Computed values

formula & space group & system & functional & remark & ⁷³Ge Fermi contact hyperfine interaction [MHz] & anisotropic ⁷³Ge hyperfine coupling constant b (A∥ = a + 2b) [MHz] \\
\hline
diamond-cubic Ge & - & In–vacancy pair, at the measured lattice, charge -2, spin 1/2, about C2h symmetry, nucleus: Ge with 3 Ge at 2.45 to 2.50 Å and 1 In at 2.86 Å, with the most spin, mean of 4 alike & r2SCAN on HSE06 geometries & probably depends on the cell's size; sensitive to the k-mesh; the isotropic part lacks core polarization & -50.0 & -4.77 \\
rutile GeO$_2$ & P4$_2$/mnm, tetragonal & N-on-O substitution paired with a N-on-O substitution, charge +1, spin 1/2, about C1 symmetry, nucleus: Ge with 4 O at 1.78 to 1.91 Å and 2 N at 1.92 Å, 1.92 Å from the atom with the most spin & PBEsol on HSE06 geometries & this charge is never the stable one; the isotropic part lacks core polarization & 11.5 & -0.76 \\
zinc blende SiGe & - & interstitial Mn atom, an ordered alloy, charge +1, spin 2, about C3v symmetry, nucleus: Ge with 4 Si at 2.40 to 2.46 Å and 1 Mn at 2.81 Å, 2.81 Å from the atom with the most spin, mean of 3 alike & PBEsol on HSE06 geometries & the isotropic part lacks core polarization & -2.16 & -0.79 \\